Calculated properties

DFT (r2SCAN) predicts that the (100) surface of CoNbGe2 (space group P4/nmm) (9.2 Å film) has a mean distance to the closest neighbouring atom of 2.472 Å, a z$_{max}$ − z$_{min}$ of the slab's atomic positions of 7.697 Å and a minimum interatomic distance of 2.282 Å.
DFT (r2SCAN) predicts that the (100) surface of ZrCoSi (space group Pnma) (16.0 Å film) has a mean distance to the closest neighbouring atom of 2.412 Å, a z$_{max}$ − z$_{min}$ of the slab's atomic positions of 15.55 Å and a minimum interatomic distance of 2.186 Å.
DFT (r2SCAN) gives the (1 0 1) surface of tetragonal Tl2WBr6 (space group I4/m) (5.9 Å thick film) a mean distance to the closest neighbouring atom of 2.691 Å, a z$_{max}$ − z$_{min}$ of the slab's atomic positions of 2.967 Å and a minimum interatomic distance of 2.518 Å.
hybrid DFT (HSE06) gives the (11-20) surface of NaGeBiTe3 (space group P3m1) (4.3 Å film) a mean distance to the closest neighbouring atom of 2.830 Å, a z$_{max}$ − z$_{min}$ of the slab's atomic positions of 2.361 Å and a minimum interatomic distance of 2.704 Å.
DFT-PBEsol predicts that a (001) film of PbF3 (about 9 Å thick, with Cl for the outermost F) has a mean distance to the closest neighbouring atom of 2.172 Å, a thickness between the outermost atoms of 9.417 Å and a distance from a substituted site to the nearest host atom in the film of 2.401 Å.
DFT-PBEsol gives a film with its surfaces parallel to the (10$\bar{1}$0) planes of HfAgZn (approximately 13 Å thick, indexed in the ordered unit cell, with Cd on the outermost Ag sites) a mean distance to the closest neighbouring atom of 2.752 Å, a thickness between the outermost atoms of 12.16 Å and a distance from a substituted site to the nearest host atom in the film of 2.779 Å.
DFT-PBEsol gives a (101)-oriented surface of RaMnSbF (space group P4/nmm) (film 8.2 angstroms in thickness) (remark: not the ground state) a mean distance to the closest neighbouring atom of 2.598 Å, a z$_{max}$ − z$_{min}$ of the slab's atomic positions of 7.052 Å and a minimum interatomic distance of 2.540 Å.
DFT (r2SCAN) predicts that a (001)-oriented surface of Ti$_{2}$WCu$_{4}$Al (space group P2$_{1}$/m) (film 11.3 angstroms in thickness) has a mean distance to the closest neighbouring atom of 2.561 Å, a z$_{max}$ − z$_{min}$ of the slab's atomic positions of 9.623 Å and a minimum interatomic distance of 2.521 Å.